Simulation summary

At the AM05 level, Si2GeC in No. 115 (remark: doubtful: the cell and its end members may not have kept one structure) shows a formation energy referenced to the F-43m phases of SiC and SiGe of 418.2 meV atom⁻¹.

According to PBEsol, Al3In4Sb3As4 in No. 160 (constrained to the In4Ga3Sb3As4 lattice) has a lowest zone-centre optic mode frequency (negative when imaginary) of 23.72 cm^-1.

According to AM05+SOC, bismuth oxytelluride (Bi2O2Te) in No. 139 (uniaxial strain ∥ [001]: +3%) has a density of electronic states g(E) within roughly 0.2 eV on either side of the Fermi level of 0.110 states/eV per atom.

According to PBEsol, Ga5N2PAs2 in No. 8 has a lowest zone-centre optic mode frequency (negative when imaginary) of 64.39 cm^-1.

At the MS0 level, ordered Sn0.25Si0.75 in No. 164 (uniaxial strain ∥ [0001]: +4.5%) shows an atomic volume of 24.2 Å^3/atom.

According to MS-PBEl, BeZnGe2P2As2 in P1 has a formation enthalpy of -0.22 eV/atom.

According to HSE06, RuRh2Pt in I-4m2 has a density of electronic states g(E) within roughly 0.2 eV on either side of the Fermi level of 0.883 states/eV per atom and an average band velocity magnitude at EF of 5.837 10⁵ m/s.

At the r2SCAN+D4 level, CaZn2Cu4 in I4/mmm (remark: doubtful: it includes the strain energy of another functional's geometry) shows a formation enthalpy of -0.10 eV/atom.

At the LDA level, MgCu2SnS4 in P-42m shows an atomic volume of 19.7 Å^3/atom.

According to PBEsol, ordered Rb0.5Cs0.5ScTe2 in No. 187 (remark: doubtful) has an average electronic part of the relative permittivity of 8.431 and a mean long-wavelength refractive index of 2.904.

According to PBEsol, Sr2PdCuAs2 in P-6m2 has a calculated E_gap of 0.00 eV.

At the PBE0-1/3 level, NbNiGa in F-43m shows a calculated E_gap of 0.97 eV.

According to MACE-MPA-0 (machine-learned potential), AlY3O in No. 221 (remark: without LO-TO splitting) has an ω_max(Γ) of 358 cm^-1.

At the PBEsol level, TiCs2Cl4Br2 in No. 12 (remark: doubtful) shows a CBM effective mass of 2.61 m_0.

At the DD-PBE0 level, ordered MgS0.5Se0.5 in No. 115 shows a calculated direct gap Eg,dir of 4.364 eV.

According to HSE12s, 2H-AlAuO2 has a calculated E_gap of 2.07 eV.

At the r2SCAN level, gallium oxide (Ga2O3) in No. 160 (biaxial ε∥ = -0.5%, (0001) plane) shows a calculated E_gap of 2.70 eV. In the lab, unstrained Ga2O3 (C2/m) shows a band gap of 4.9 eV (direct).

According to r2SCAN, pyrite-type magnesium peroxide has a GH of 95.33 GPa, a Hill Young's modulus EH of 235.0 GPa, an elastic stiffness coefficient c11 of 275.2 GPa, an elastic stiffness coefficient c12 of 82.12 GPa and an elastic stiffness coefficient c44 of 94.53 GPa.

At the HSE06 level, Cs6OTe2 in No. 164 shows a calculated E_gap of 2.59 eV.

According to r2SCAN, Y2Ag2TeSe3 in Cm has a Se–neighbour distance averaged over the 5 closest atoms of 2.832 angstrom and a Te–neighbour distance averaged over the 5 closest atoms of 2.962 angstrom.

At the HSE06 level, GaPt2CaGe in No. 107 shows a calculated E_gap of 0.00 eV.

At the PET-MAD-S 1.6 (machine-learned potential) level, Bi2PbK2 in No. 72 shows an elastic Debye temperature θD of 104.5 K.

At the PBEsol level, PdTaGeSi in No. 31 shows a calculated E_gap of 0.00 eV.

According to r2SCAN, Mo2Si in No. 140 ([100]–[001] shear strain: +5.4%) has an average nearest-neighbor distance ⟨dNN⟩ of 2.489 angstrom, a d_min(Mo–first shell) of 2.503 angstrom and a largest Mo–ligand distance in the first coordination shell of 3.179 angstrom.

At the HSE06 level, HfTiSi2O8 in I-4m2 shows an atomic volume of 10.2 Å^3/atom.

According to PET-OMAD-S (machine-learned potential), Sc4Ni3PtSb4 in P-43m has an atomic volume of 19.0 Å^3/atom.

At the mBEEF level, InZnRh2 in No. 123 (biaxial ε∥ = -2%, (110) plane) shows a density of electronic states g(E) within roughly 0.2 eV on either side of the Fermi level of 0.292 states/eV per atom, an average band velocity magnitude at EF of 6.917 10⁵ m/s, an energy relative to the unstrained structure of 14.30 meV atom⁻¹ and an average in-plane stress (tensile positive) of -7.569 GPa.

According to PBEsol, ordered Cd0.75Zn0.25S0.5Te0.5 in No. 156 (under an applied pressure of 6 GPa) (remark: without LO-TO splitting) has an ω_max(Γ) of 341 cm^-1.

According to HISS, VCa2O3 in No. 71 (uniaxial strain ∥ [010]: +0.8%) has an atomic volume of 12.4 Å^3/atom.

At the TASK level, CaPbTeBr2 in P2/m shows a directionally averaged hole effective mass (harmonic mean) of 1.158 m_0.

At the PET-MAD-S 1.6 (machine-learned potential) level, Nb3ZrN4 in No. 139 (remark: without LO-TO splitting) shows an ω_max(Γ) of 513 cm^-1.

At the PET-MAD-S 1.6 (machine-learned potential) level, Bi6In3CaSr2 in No. 12 shows a formation enthalpy of -0.49 eV/atom.